Calculated properties

Task: estimate the ωB97M-V without VV10//ωB97X-D3(BJ) result for gaseous GeMe2(vinyl) (name: dimethyl(vinyl)germanium).
Answer: electric dipole moment 0.52 D

Q: What does rev-vdW-DF2 give for gaseous In2(C7H13N2)2(Me)4 (C7H13N2 has SMILES CC(C)[N-]C1=NCCC1) (from the crystal with space group P21/c, 2 formula units per primitive cell, hypothetical packing copied from the Al analogue)?
A: The electric dipole moment is 0.00 D, the average In–N bond length is 2.240 Å and the average In–C bond length is 2.187 Å.

Q: What does ωB97M-V without VV10//ωB97X-D3(BJ) give for gaseous Ni(MeCp) (name: (methylcyclopentadienyl)nickel)?
A: The electric dipole moment is 2.30 D.

Q: What does ωB97M-V without VV10//ωB97X-D3(BJ) give for gaseous RhO2 (name: rhodium dioxide)?
A: The electric dipole moment is 1.11 D.